First-principles data

With r2SCAN, we obtain for interstitially dissolved C at the 61.9° Σ17 asymmetric boundary between (1 5̄ 5) and (7̄ 1̄ 1) grain faces in bcc Mo (site ranked 34 of 64 from the most stable by a learned potential, 0.71 solute atoms per nm²) (remark: may depend on the cell's size) a min. C-Mo interatomic distance, d_min of 1.96 Å, a Bader partial charge on the C solute of -1.58 e and a volume of the Voronoi polyhedron around the C solute of 9.6 Å^3.